CdMg2O3 (space group Immm) by GGA-PBEsol -> theoretical band gap 1.67 eV
FeMn2Ta3 (space group P4/mmm) by GGA-PBEsol -> electronic density of states near the Fermi level (within about 0.2 eV) 0.558 states/eV per atom, spin polarization near EF 51.89 %, GH 101.7 GPa, VRH-averaged elastic modulus E 269.3 GPa, elastic tensor component C11 449.1 GPa, elastic tensor component C12 149.8 GPa
HfSnO3 (space group P2_1/m) by mBEEF (remark: doubtful) -> conduction-band effective mass 1.07 m0
AuAgNb (space group P6_3/mmc) by r²SCAN -> mass density 12.85 g/cc, nearest-neighbor distance averaged over all atoms 2.705 Å, a-axis lattice constant 4.670 Å, c 5.445 Å, average distance from the Au site to its 11 nearest neighbors 2.878 Å
CoIrSrSi2 (space group I-4m2) by r²SCAN -> resistivity ρ at 300 K 18.0 micro-ohm cm
Cd2MnI6 (space group P-31m) by HLE17 -> conduction-band effective mass 1.54 m0
ZrCo2P2 (space group P-3m1), at 1.5 GPa by r²SCAN -> relative volume variation -0.788 %
Pd4NiCoFe2P4 (space group I-42m) by r²SCAN (remark: without LO-TO splitting) -> top zone-centre optical mode 456 1/cm